| compound | symmetry | theory | remark | formation enthalpy [eV atom⁻¹] |
|---|---|---|---|---|
| Ta4Pd3Au | Pm | WC | doubtful: it includes the strain energy of another functional's geometry | -0.17 |
| InGa5P3Sb3 | P3m1, No. 156 | DFT-LDA | doubtful: it includes the strain energy of another functional's geometry | -0.13 |
| Ca4ZnCu5Ga2 | Amm2 | PET-OMAD-S (machine-learned potential) | - | -0.25 |
| ErAuZn4 | F-43m | PET-OMat-S (machine-learned potential) | - | -0.26 |